Simulation summary

formula & space group & theory & remark & magnetization M [μB per atom] \\
\hline
Pt₃Pr₂Si₅ & Ibam, #72 & r²SCAN & 4f moments left out & 0.00 \\
Ta₃PbS₆ & P6₃/mcm, #193 & r2SCAN+rVV10 & - & 0.00 \\
MgBi₂Te₄ & R3̄m, #166 & vdW-DF3-opt2 & - & 0.00 \\
AgCd2GaS4 & Cm & HSE & - & 0.00 \\
LaCu6Si2 & P4/mmm & r²SCAN & - & 0.00 \\
Y2PS & R-3m & r²SCAN & - & 0.00 \\
Pt₅Ge & C2/m, #12 & r²SCAN & - & 0.00 \\
TaCrBa₂O₆ & P6₃/mmc, #194 & r²SCAN & - & 0.00 \\
In₂Zn₂S₅ & R3m, #160 & r2SCAN+rVV10 & - & 0.00 \\
osbornite (titanium nitride) & - & r²SCAN & - & 0.00 \\
AlNiTeO₆ & Pc, #7 & r2SCAN+U & - & 0.00 \\
ZrAsS & Immm & r2SCAN+rVV10 & - & 0.00 \\
CaAl₉HfO₁₈B & P6₃/m, #176 & r²SCAN & - & 0.00 \\
Cu₃Ni₃Ti₂ & R32, #155 & r²SCAN & - & 0.00 \\
beta-yttrium fluoride & - & HSE & - & 0.00 \\
Sc4PtGa3 & I4/mmm & r²SCAN & - & 0.00 \\